Simulation summary

At the r2SCAN+rVV10 level, an unsupported ultrathin film of rutile-phase SnO₂ (P42/mnm) consisting of 6 cation planes parallel to (100) (2×1 cell, 1 × (3 O replaced by 2 N) on each face per 30 Å² cell) (remark: not checked against measurements) shows a layer-averaged bond length for cation layer 1 (layer 1 outermost, both faces averaged) of 2.007 Å, a layer-averaged bond length for cation layer 2 (layer 1 outermost, both faces averaged) of 2.071 Å and a layer-averaged bond length for cation layer 3 (layer 1 outermost, both faces averaged) of 2.063 Å.
At the HSE06 on r2SCAN geometries level, an O atom (bonded to 3 In and 1 Ga; 3.98 Å from the defect) at interstitial H (charge -1; as a hydroxyl; nearest metals Ga at 2.4 Å, In at 2.6 Å, Ga at 2.8 Å, In at 3.0 Å and In at 3.1 Å) in amorphous In-Ga oxide (In:Ga = 2:1) (remark: such values missed their lab check; a learned potential made the glass; metals trap two of the electrons, and in HSE06 such forms are almost never as stable as charge +1) shows a C_Q(¹⁷O) of 2.61 MHz.
At the transition-state theory on r2SCAN+rVV10 level, the reaction Si-O + NH3 → Si-NH2 + H-O of one molecule with one Si-O bond in densified amorphous SiO2 (at one 1.62 Å bond picked as typical, with the attacked Si bonded to 4 O, and the leaving O to 2 Si at an angle of 137° to the bond) (remark: not checked against measurements; the glass is a bond-switching model; other bonds change too; may be several orders of magnitude too high; includes the molecule's move from another atom, where it may react more easily; the attacked bond doesn't fully break; no tunnelling or back reaction) shows a log10 of the rate constant in s⁻¹ from the pre-reaction complex at 25 °C of -23.8.
At the RPBE level, diffusion of the pair of substitutional S and a vacancy on Al sites along the coincidence interface of Al3Sc(111) with Ti-terminated TiN(111) (near-coincidence 1:4 cell, rotated through 0°, TiN layer under -3.4% and -3.4% in-plane strain) (remark: the same calculation in r2SCAN missed its lab check; an idealized interface) shows a segregation energy relative to the same defect in bulk Al₃Sc (negative = favourable) of -0.34 eV.
At the r2SCAN level, a Ga atom (bonded to 4 O; 3.73 Å from the defect) at an O vacancy (charge 0; the missing O was bonded to 3 Ga; nearest metals Ga at 1.5 Å, Ga at 1.6 Å, Ga at 2.3 Å, In at 3.5 Å and Ga at 3.7 Å) in amorphous In-Ga oxide (In:Ga = 1:5) (remark: not checked against measurements; a learned potential made the glass; with the core hole its sign may differ) shows an initial-state chemical shift of the Ga 1s binding energy from its mean in the defect-free film of -0.32 eV and an initial-state Ga 1s core-level shift (CLS) from the same atom's binding energy in the pristine structure of -0.12 eV.
At the optB88-vdW//rev-vdW-DF2 level, AlH3(N(CH3)3) adsorbed on Al/Sc-terminated Al3Sc(111) precovered with 2.5 (MeCp) per nm² (2.03 nm² cell) (remark: the same calculation in rev-vdW-DF2 missed its lab check on clean surfaces; the surface itself rearranges; the layer rearranges into a higher form than its reference, and a lower one may exist; it may split as it lands; may include a further rebuilding of the surface) shows an adsorption energy (negative values indicate binding) of -0.98 eV.
At the ωB97X-D3(BJ) level, the reactant complex of the gas-phase ligand exchange Ni(CH2CHCH2)Cp + Ga(CH3)3 → Ni(CH3)Cp + Ga(CH2CHCH2)(CH3)2 (spin-zero state) shows a d(Ga–C) for the bond formed by the reaction of 3.53 Å and a bond order (Mayer) of the Ga–C bond formed on going from reactants to products of 0.00.
According to HSE06, N replacing O near the interface of an amorphous HfO₂ layer on amorphous In₃GaZn₂O₈ (layer: amorphous In₃GaZn₂O₈, distance from interface 1: 0.5 Å, bonded atoms: 1 Ga + 1 Hf + 1 Zn) (remark: one site in one model) has a total spin magnetization in charge state +1 of 0.00 μ_B, a minimum bond length at the N atom (N–O bond), charge state +1 of 1.474 Å and an IAO atomic charge of N for the defect in charge state +1 of -0.71 e.
According to HSE06 ΔSCF on r2SCAN geometries, C on N's site next to Si on B's site in h-BN (P63/mmc) (at the measured lattice, charge 0, atom: Si with 1 C at 1.64 Å and 2 N at 1.64 Å, part of the defect) (remark: such values missed their lab check; the frozen core may make Si's shifts 10 to 20% too large) has a Si 2p core-level shift with respect to Si_B in the +1 charge state of -2.32 eV.
According to optB86b-vdW on r2SCAN geometries, dissolved Bi in VN (P-6m2) (rich limits set by the pure elements or spontaneous vacancies, ignoring other compounds) (remark: the same calculation in r2SCAN missed its lab check; this route is in doubt) has an equilibrium Ea for V-vacancy-assisted diffusion from the ground-state site, V-rich of 6.64 eV, an equilibrium Ea for N-vacancy-assisted diffusion from the ground-state site, V-rich of 6.20 eV, an equilibrium Ea for V-vacancy-assisted diffusion from the ground-state site, N-rich of 3.90 eV and an equilibrium Ea for N-vacancy-assisted diffusion from the ground-state site, N-rich of 14.40 eV.
At the r2SCAN on HSE06 geometries level, Y on Zr's site next to a vacancy of O in ZrSiO4 (I41/amd) (charge 0, spin 1/2, about Cs symmetry, nucleus: O with 1 Si at 1.63 Å and 2 Zr at 2.13 to 2.32 Å, 3.31 Å from the atom with the most spin, mean of 2 alike) (remark: this charge is never the stable one; the sign means little, as η is near 1) shows a ¹⁷O quadrupolar coupling constant CQ of -2.74 MHz.
At the harmonic transition-state theory on optB88-vdW//rev-vdW-DF2 level, the reaction Rh(MeCp)(chd)* → Rh(cyclo[C(CH2)CHCHCHCH])(chd)* + H* on Rh(111) precovered with 1.3 (MeCp) per nm² (1.57 nm² cell, chd: 1,3-cyclohexadiene) (remark: the same calculation in rev-vdW-DF2 missed its lab check on clean surfaces' barriers; may be too fast, as any rise to the separated fragments isn't counted) shows a 200 °C forward rate constant, log10(k/s⁻¹) of 8.2, a 300 °C forward rate constant, log10(k/s⁻¹) of 9.0 and a 400 °C forward rate constant, log10(k/s⁻¹) of 9.6.
According to r2SCAN on HSE06 geometries, Pd_Hf in baddeleyite-type hafnium oxide (charge +1, spin 1/2, about C1 symmetry, nucleus: O with 3 Hf at 2.03 to 2.16 Å, 2.94 Å from the atom with the most spin) (remark: in a test radical the isotropic part was over 25% off the all-electron value) has a Fermi contact hyperfine coupling a_iso of ¹⁷O of -6.42 MHz and an A_dip(¹⁷O) (A∥ = A_iso + 2A_dip) of -7.00 MHz.
According to HSE06 ΔSCF on r2SCAN+rVV10 geometries, a C atom (in a molecule with no bond to the surface; bonded to 2 H, N and C; one of 4 alike) of intact adsorbed SiH2(NEt2)2 on β-Si3N4(0001) with 6.0 NH2 and 6.0 NH per nm² (coverage 0.67 per nm²) (remark: its lab check passed, but had no case like this) has a C 1s BE (vs. E_vac of the adsorbate-free surface, one-point calibration to experiment) of 290.07 eV.
At the r2SCAN+rVV10 level, ZrO₂ in the tetragonal P42/nmc phase with 6.25% zinc and 6.25% molybdenum substitution on the cation sublattice (fully relaxed, single Zr₂₈Zn₂Mo₂O₆₄ SQS) (remark: the tetragonal cell is distorted, and is tetragonal only on average) shows a volume per cation of 33.72 Å³.
According to r2SCAN on HSE06 geometries, Tc_Ti in rutile titanium dioxide (P4₂/mnm) (charge +1, spin 1, about C2 symmetry, nucleus: Ti with 6 O at 1.93 to 1.99 Å, 3.58 Å from the atom with the most spin, mean of 2 alike) (remark: hardly checked against measurements for such a metal; in a test radical the isotropic part was over 25% off the all-electron value) has a ⁴⁷Ti Fermi contact term a_iso of -1.47 MHz and an A_dip(⁴⁷Ti) (A∥ = A_iso + 2A_dip) of -0.24 MHz.
According to rev-vdW-DF2//r2SCAN+rVV10, the reaction Zn(CH3)2(g) → ZnCH3* + CH3* (dissociative adsorption; ZnCH3 goes to the As atom and CH3 to the In atom) at a threefold atom at the trench's edge and the dimer atom that it bears (bare In and bare As) on adsorbate-free InAs(001)-β2(2×4) (in-plane supercell area 2.96 nm²) (remark: r2SCAN+rVV10 missed its lab check on barriers) has an energy barrier measured from the adsorbed state of 0.44 eV, a transition state energy with respect to the isolated reactants of -0.12 eV, a reverse barrier height Eb,rev of 0.63 eV and an overall activation energy, largest rise from any state to a later one of 0.44 eV.
At the RPBE//rev-vdW-DF2 level, the reaction 2 Ni(iPr-dad)2(g) + 3/2 [Al(N(CH3)2)3]2(g) → Ni2Al3(s) + 9 CH3NCH2(g) + 8 CH3CCH(g) + 8 HCN(g) + 33/2 H2(g) (iPr-dad: 1,4-diisopropyl-1,4-diazabutadiene) (remark: this method missed its lab check, putting depositions too far uphill) shows a reaction energy without zero-point or thermal corrections of 35.15 eV, a free energy change of the reaction at 200 °C, 1 bar of each gas of 1.22 eV, a free energy change of the reaction at 300 °C, 1 bar of each gas of -4.67 eV and a free energy change of the reaction at 400 °C, 1 bar of each gas of -10.58 eV.
According to r2SCAN, a freestanding 0.78-nm-diameter nanowire oriented along the [100] direction of titanium disilicide (TiSi₂) (Cmcm) (12 atoms per unit cell, composition Ti₄Si₈) (remark: not checked against measurements; magnetic here, unlike the bulk, perhaps spuriously) has an excess energy with respect to bulk at 0 K of 0.955 eV/atom and an effective surface energy γ_eff at 0 K (excess energy per nominal area) of 2.11 J/m^2.
At the PBEsol on r2SCAN geometries level, substitutional Ga on the Nb site in amorphous NbN (site-averaged) (remark: not checked against measurements; a learned potential made the glass; some hops differ from the host atom's; only 2 sites gave a value; sites were chosen for an easy hop of the host's atom) shows an impurity–vacancy binding energy with a neighboring V_Nb (positive values mean attraction) of 0.03 eV.
At the r2SCAN+rVV10 level, the etch step *NH + HBr(g) → Br (held as an anion, near the surface but with no covalent bond to it) + *NH-H (HBr splitting its H-Br bond) on NH₂/H-terminated GaN(10-10) (one NH₂ per surface Ga, one H per surface N) (A_cell = 0.99 nm²) shows an energy of the highest occupied state of the initial slab, referenced to vacuum of -5.09 eV, a vacuum-referenced lowest unoccupied eigenvalue of the slab prior to the step of -2.53 eV and a Δμ⊥ per cell (initial surface → adsorbed products, outward positive) of -0.85 e Å.
At the r2SCAN ΔSCF on r2SCAN+rVV10 geometries level, a surface Zr atom (bonded to 6 O, and to O of the adsorbate; 1.2 Å below the adsorbate-free surface's top heavy atom) beside reacted SiMe3(OH) (split into C3H9OSi (on Zr) and H (on O)) on clean (-111) face of ZrO₂ in the monoclinic phase (0.75 nm⁻² coverage) (remark: its lab check passed, but had no case like this; other products may be lower; less sure for a transition metal in a compound) shows an EB(Zr 3d5/2) − EB(substrate Zr 3d5/2) of -0.23 eV, an initial-state term of ΔEB(Zr 3d5/2) relative to the substrate line of -0.36 eV and a final-state term of ΔEB(Zr 3d5/2) relative to the substrate peak of 0.13 eV.
According to r2SCAN, the MoSi₂(110) surface Mo vacancy (C11b, Mo/Si-terminated) (without surface reconstruction) (remark: not checked against measurements; uses lower magnetic states in which it wasn't relaxed; this ideal face wouldn't be stable in equilibrium; may not be converged with the cell's size) has a 300 °C effective formation energy referred to the bulk crystal at stoichiometry of -0.01 eV.
At the binary-encounter-Bethe (BEB) theory on G0W0 levels//ωB97X-D3(BJ) level, gaseous W(PH3) (name: (phosphine)tungsten) (remark: not checked against measurements; a ground state's spin is unsure) shows an ionization rate constant Kiz for Maxwellian electrons at Te = 2 eV of 4.2e-15 m³/s, an ionization rate constant Kiz for Maxwellian electrons at Te = 3 eV of 1.6e-14 m³/s, an ionization rate constant Kiz for Maxwellian electrons at Te = 5 eV of 5.4e-14 m³/s and an ionization rate constant Kiz for Maxwellian electrons at Te = 10 eV of 1.7e-13 m³/s.